Calculated properties

Q: What does a collision-limit estimate on ωB97M(2)//PBE0-D3(BJ) give for the gas-phase reaction SiCl(OH)3 → Si(OH)3 + Cl (remark: not checked against measurements)?
A: The log10 k_∞ (s⁻¹), upper bound, 200 °C is -37.5, the log10 k_∞ (s⁻¹), upper bound, 300 °C is -27.9 and the log10 k_∞ (s⁻¹), upper bound, 400 °C is -21.2.

Task: estimate the HISS result for an O_i center in low quartz (silicon(IV) oxide) (N↑ − N↓ equivalent to 1 μB at q = +1 and 0 μB at q = 0, higher-lying local minimum at q = +1) (remark: such values missed their lab check).
Answer: Franck–Condon shift d_FC in charge state +1, from the geometry of charge state 0 1.83 eV, Huang-Rhys parameter for charge state +1, from the relaxed geometry of charge state 0 42, effective phonon energy ħΩ in charge state +1, along the +1/0 configuration coordinate 38 meV, Franck–Condon shift d_FC in charge state 0, from the geometry of charge state +1 2.04 eV, Huang-Rhys parameter for charge state 0, from the relaxed geometry of charge state +1 44 and effective phonon energy ħΩ in charge state 0, along the +1/0 configuration coordinate 41 meV

Task: estimate the RPBE ΔSCF on r2SCAN+rVV10 geometries result for an F atom (bonded to H, and to Mo of the surface; donating an H bond to O) of intact adsorbed HF on O(2×1)/Mo(110) with threefold-hollow adsorption at θ_O = 0.5 (areal coverage of 0.89 per square nanometer) (remark: not checked against measurements; at best metastable, as a reacted form is lower).
Answer: chemical shift of the fluorine 1s binding energy relative to fluorine bonded to hydrogen in HF vapour, corrected by adding the work function of the adsorbate-free surface -3.38 eV

Q: What does optB88-vdW//r2SCAN+rVV10 give for the reaction Ru(tmm)(CO)3 → Ru(tmm)(CO)2* + CO* (Ru(tmm)(CO)3 = tricarbonyl(trimethylenemethane)ruthenium) at a full inhibitor layer of acetylacetone (enol) (bound by Hacac → C5H7O2* + ½ H2; 2.5 per nm²), less one molecule per cell, on bare Ru(0001) (1.57 nm² cell) (remark: not checked against measurements)?
A: The reaction energy with the products still adsorbed, referenced to the separated reactants is -2.17 eV.

Q: What does PBEsol give for BaGe3 (P63/mmc) (structure optimized with r2SCAN)?
A: The average Fermi velocity is 10.7 ×10⁵ m/s.

Task: estimate the rev-vdW-DF2//r2SCAN+rVV10 result for the reaction Ge (second layer) + Si (top layer) → Ge (top layer) + Si (second layer) (direct exchange between the top two layers; the two bonded atoms swap places directly, with no adatom or vacancy to help) on strained Si(001)-2x1:H (−1.5% in-plane, negative for compression) (slab model with a 2.29 nm² lateral cell) (remark: not checked against measurements; a spin crossing wasn't calculated; a structure isn't fully relaxed; its electronic state is in doubt).
Answer: activation energy 3.23 eV and reverse activation barrier E_a(rev) 3.14 eV

Task: estimate the PBEsol on HSE06 geometries result for As on N's site in wurtzite AlN (P63mc) (charge +3, spin 1/2, about C1 symmetry, nucleus: Al with 4 N at 1.86 to 1.91 Å, 4.96 Å from the atom with the most spin) (remark: the isotropic part lacks core polarization).
Answer: ²⁷Al isotropic hyperfine coupling constant 8.86 MHz and ²⁷Al dipolar hyperfine coupling b (A_∥ = a_iso + 2b) 2.16 MHz

Q: What does r2SCAN+rVV10 give for the removal of one surface atom as GaF(g) on HF-covered GaAs(110) (2.2 HF/nm², initially bare) (periodic surface cell, 1.35 nm² in area) (remark: not checked against measurements; an upper bound)?
A: The energy cost of removal at the easiest site found, with any ligands abstracted from the surface is 2.85 eV.

Q: What does optB86b-vdW give for multilayer WSe2 with 5 layers in AbA-BaB-AbA-BaB-AbA registry (atomic planes listed from the bottom, A/B/C for anions and a/b/c for cations) (remark: not checked against measurements)?
A: The lattice constant a (taken from the isolated layer and kept fixed) is 3.297 Å, the layer-layer binding energy per vdW interface is 25.43 meV/Å², the potential step (top vacuum minus bottom vacuum) is 0.0 mV and the vertical electric polarisation P_2D (upwards taken as positive) is 0.000 pC/m.

Q: What does ωB97M-V//ωB97X-D3(BJ) give for gaseous CoH (name: cobalt monohydride)?
A: The E(cation, optimized) − E(cation, neutral geometry) is 0.00 eV.

Q: What does PBEsol give for wurtzite AlN containing 4.17 at.% boron relative to total cations ((0001) film, biaxial strain ε = -2%, one Al46B2N48 quasirandom cell, no domain walls) (remark: the same calculation in r2SCAN+rVV10 missed its lab check)?
A: The d33,f along the film normal is 2.82 pm/V.

Q: What does RPBE on r2SCAN+rVV10 geometries give for W single atom + 2 V_Se2 (adjacent columns) in free-standing 1H-MoSe2 monolayer (remark: the same calculation in r2SCAN+rVV10 missed its lab check; a lower state that displaces an atom of the sheet isn't counted)?
A: The adsorption energy at the most stable site, relative to the isolated atom (positive = bound) is 5.87 eV and the energy at the global minimum site vs. adatom on the pristine sheet is -4.89 eV.

Task: estimate the r2SCAN result for O vacancy with 2 added H atoms near the amorphous Al2O3/amorphous SiO2 interface (z = 2.1 Å into amorphous Al2O3, with z = 0 at interface 1) (remark: one site in one model; an unsure charge correction; a lower structure may be missing; not checked against measurements).
Answer: passivation reaction energy referenced to H2 molecules, with the Fermi level at mid-gap of amorphous Al2O3 (negative = exothermic) 0.19 eV

Q: What does B2GP-PLYP-D3(BJ)//ωB97X-D3(BJ) give for the gas-phase dissociation Rh(acac) → Rh + acac (acac: acetylacetonato) (remark: not checked against measurements; a ground state's spin is unsure; an atom's spin-orbit lowering may be too small)?
A: The bond strength (BDE, 0 K) is 3.32 eV.

Q: What does ωB97X-D3(BJ) give for the gas-phase reaction Si(CH3)3(N(CH3)2) + Si(NH2)4 → Si(CH3)3(NHSi(NH2)3) + HN(CH3)2 (second reactant: a molecular model of an amino group; surface modeled: silicon nitride)?
A: The ΔS‡(298 K, 1 bar) relative to separated reactants on the singlet surface is -195.3 J/(mol K) and the ΔZPE‡ (singlet, relative to separated reactants) is 2.6 kJ/mol.

Task: estimate the DD-r2SCAN result for an Ir_i center in monoclinic hafnium(IV) oxide (P21/c) (spin magnetic moments of 1 and 0 μB in charge states +2 and +1, respectively) (remark: the host also self-traps holes; such values missed their lab check).
Answer: FWHM at 0 K of the luminescence from hole capture by a centre of charge +1 0.48 eV

Task: estimate the HSE06 result for an O vacancy with added 2 F near the interface of orthorhombic Hf0.5Zr0.5O2(100) on amorphous SiO2 (0.3 Å from interface 1, on the orthorhombic Hf0.5Zr0.5O2 side) (remark: one site in one model; the defect moves or rebonds away from this site; not checked against measurements).
Answer: binding energy (positive if bound) relative to 2 separate atoms of interstitial F 5.9 Å into the amorphous SiO2 (Fermi level at the VBM of orthorhombic Hf0.5Zr0.5O2) 0.36 eV

Q: What does HSE06+rVV10 on r2SCAN+rVV10 geometries give for one Ca atom on free-standing monolayer h-BN with a four-atom hole (one B and its three neighbours) (remark: not checked against measurements; leaving the opening costs more)?
A: The penetration barrier through the sheet from the landing site is 0.35 eV.

Task: estimate the r2SCAN result for the Y_Zr-H_i associate in monoclinic zirconium(IV) oxide (P21/c) (charge 0, C1 symmetry, local vibrational mode: the 2nd highest of 2, a bend or wag of H across its bond to O).
Answer: KE(defect H)/KE(mode) 0.85 and fraction of the mode's kinetic energy on one O atom 0.97 Å from the defect H atom 0.07

Q: What does PBEsol ΔSCF on r2SCAN+rVV10 geometries give for a surface Si atom (bonded to 3 Si, and to S of the adsorbate; 0.5 Å below the adsorbate-free surface's top heavy atom) beside intact adsorbed EtSH on p(2×2) asymmetric-dimer reconstruction of clean Si(100) (areal coverage of 0.85 per square nanometer) (remark: its lab check passed, but had no case like this; at best metastable, as a reacted form is lower)?
A: The Si 2p3/2 BE (vs. E_vac of the adsorbate-free surface, one-point calibration to experiment) is 104.92 eV and the silicon 2p3/2 core-electron binding energy shift (ΔCEBE) from the same level in the substrate is 0.58 eV.

Task: estimate the PBEsol on r2SCAN geometries result for the model's only O atom bonded to two Hf in the amorphous HfO2 in a stack of amorphous HfO2 between TaN(001) electrodes (remark: atoms' shifts narrowly missed their lab check; one small model of the interface; the shift's zero is unsure by a few tenths of an eV).
Answer: initial-state O 1s binding-energy shift (relative to the mean line 3 to 5.5 Å from the metal in the amorphous HfO2) -0.34 eV

Task: estimate the r2SCAN-D4//ωB97X-D3(BJ) result for the gas-phase electron-impact dissociative ionization SeBr(NH2) + e⁻ → NH2⁺ + SeBr + 2e⁻ (remark: not checked against measurements).
Answer: thermodynamic threshold energy at 0 K 13.50 eV

Q: What does ωB97M-V//ωB97X-D3(BJ) give for the gas-phase protolysis Ru(CH3)Cp(CO)2 + N2H4 → Ru(NH2NH)Cp(CO)2 + CH4 (remark: this method missed its lab check on activation energies)?
A: The enthalpy of activation at 298 K (singlet pathway, from separated reactants) is 180.2 kJ/mol.

Task: estimate the LAK ΔSCF on r2SCAN geometries result for an O atom (neighbours Zn at 1.90 Å (which has 3 O), Zn at 1.98 Å (4 O), Zn at 2.00 Å (4 O), In at 2.24 Å (6 O); 2.55 Å from the defect) at an O vacancy (charge +2; the missing O was bonded to 2 In and 2 Zn; nearest metals Zn at 2.1 Å, In at 2.1 Å, In at 2.5 Å, Zn at 2.7 Å and Zn at 3.3 Å) in In-Ga-Zn oxide (amorphous, 1:1:2 metal atomic ratio) (remark: not checked against measurements; a learned potential made the glass; without the cell's charged background, about 0.2 eV higher per unit of positive charge).
Answer: O 1s core-level binding energy shift relative to the O average in the defect-free film 0.31 eV

Q: What does r2SCAN + spin-orbit coupling + Boltzmann transport with a constant mean free path give for Lu3Cu3Ga8 (Immm) (r2SCAN-relaxed structure, a < b < c) (remark: the same calculation in r2SCAN missed its lab check; the mean Hall coefficient's sign depends on the scattering that is assumed)?
A: The ordinary R_H at 295 K (H ∥ a, low-field limit, negative if electron-like) is -2.04 ×10⁻¹⁰ m³/C, the weak-field ordinary Hall coefficient at 295 K with the magnetic field along the b axis is -3.40 ×10⁻¹⁰ m³/C, the low-field ordinary R_H (295 K, H ∥ c) is 1.76 ×10⁻¹⁰ m³/C and the low-field ordinary Hall constant at 295 K, averaged over field directions (positive if hole-like) is -1.23 ×10⁻¹⁰ m³/C.

Task: estimate the RPBE on rescaled rev-vdW-DF2 geometries result for Ni in place of one Co atom 3.0 Å below the Co/Si-terminated CoSi(100) surface (remark: the same calculation in rev-vdW-DF2 missed its lab check on pure metals).
Answer: segregation energy relative to the equivalent site 4.3 Å below the surface (negative if this site is favored) -0.03 eV

Task: estimate the PBEsol + non-self-consistent spin-orbit coupling on rescaled r2SCAN geometries result for a free-standing 1.11 nm thick (111) film of iridium (Fm-3m) (5-atomic-layer slab, ordered O adsorption on the top side at a coverage of 7.8 × 10¹⁴ atoms/cm², conduction along [1-21] at 300 K) (remark: not checked against measurements).
Answer: width-normalised Sharvin conductance G_Sh/W 19.9 G₀/nm, area-normalized ballistic conductance 1.39 ×10¹⁵ S/m², ballistic conductance per area normalized to the bulk value 0.724, conductivity normalised by its bulk value at the same constant τ 0.486 and G_bal/G_bal,clean along the same crystal direction 0.810

Task: estimate the r2SCAN result for W (Im-3m) (in shear on (110) along [1-10], other stresses relaxed).
Answer: strain normal to the shear plane at 1.4% shear strain 0.0 %, strain normal to the shear plane at 3.5% shear strain 0.1 %, strain normal to the shear plane at 7% shear strain 0.3 %, strain normal to the shear plane at 10.5% shear strain 0.8 %, strain normal to the shear plane at 14% shear strain 1.6 % and strain normal to the shear plane at 15.8% shear strain 2.2 %

Q: What does HSE06 give for an O vacancy in a stack of amorphous Al2O3 sandwiched between TiN(001) electrodes (interface #1, 2.2 Å from the electrode's outermost atomic layer, first shell of 3 Al and 1 Ti, 8.6×10¹³/cm²) (remark: one site in one model; includes a wider rearrangement of the stack; not checked against measurements)?
A: The ΔE_f at the gate-electrode Fermi level, O2 molecules as reference is 6.44 eV, the energy to scavenge this O into the electrode by exchange with an inner N, which moves towards or into the interface (ΔE < 0 favourable) is 7.30 eV, the O scavenging energy with this site's O substituting at an already empty N site in the electrode (negative = energy gain) is 2.42 eV and the energy to move O from this site to the nearer interface (negative if favorable) is 1.40 eV.

Q: What does B2GP-PLYP-D3(BJ)//ωB97X-D3(BJ) give for the Ru(C4H6)(CO)2⁻ + CO channel of dissociative attachment to Ru(C4H6)(CO)3 in the gas phase (ligand: butadiene) (remark: not checked against measurements)?
A: The thermodynamic threshold energy at 0 K is 0.52 eV.

Q: What does r2SCAN give for P-doped 4H-SiC (P6₃mc, 0.781% of Si sites substituted, 3.8×10²⁰ cm⁻³) (periodic array of neutral dopants, site beside 4 C (quasi-cubic), at the undoped r2SCAN lattice, site symmetry 3m) (remark: not checked against measurements; another form is close in energy, and other methods may prefer it)?
A: The average distance from P to its nearest neighbors is 1.822 Å, the distance from P to its closest neighboring atom is 1.822 Å, the longest P nearest-neighbor bond length is 1.823 Å, the deviation of the phosphorus position from the ideal site is 0.00 Å, the average nearest-neighbor distance of the replaced atom in the undoped crystal is 1.885 Å and the mean Δa/a_0 (free cell) is -0.024 %.

Task: estimate the r2SCAN result for an O atom (bonded to 2 In and 1 Ga; 2.77 Å from the defect) at interstitial H (charge -1; as H on metal; nearest metals In at 1.9 Å, In at 2.0 Å, In at 3.2 Å, In at 3.4 Å and In at 3.5 Å) in amorphous In-Ga mixed oxide with a molar In-to-Ga ratio of 3:1 (remark: such values missed their lab check; a learned potential made the glass; usually not the lowest form at this charge).
Answer: ¹⁷O quadrupole coupling constant (C_Q) 4.32 MHz and EFG asymmetry parameter η 0.65